Calculated properties

DFT (PBE) gives a nanosheet of In4BrCl3 (remark: doubtful: the cell and its end members may not have kept one structure) a mixing energy relative to isostructural InCl and InBr sheets of 5.096 meV atom⁻¹.